r²SCAN, from the optical spectrum run on cubic AlY (Pm-3m) finished: free-carrier plasma energy = 3.77 eV